Simulation summary

Crystal & Symmetry & Case & Functional & Remark & Result \\
\hline
Bi₅O₇(NO₃) & No. 14 & zirconium-for-bismuth substitution, position 4e, fractional coordinates 0.35, 0.69, 0.91, with the crystal's decomposition phases as atomic reservoirs & r²SCAN with HSE06 band edges & further charges may be stable & E_form at the VBM (q = +1) -0.33 eV \\
SiSe₂ & No. 122 & boron-for-silicon substitution & HSE06 & further charges may be stable & charge-state transition level (-1/0) referenced to the VBM 0.62 eV; charge-state transition level (-1/0) under the CBM 2.66 eV \\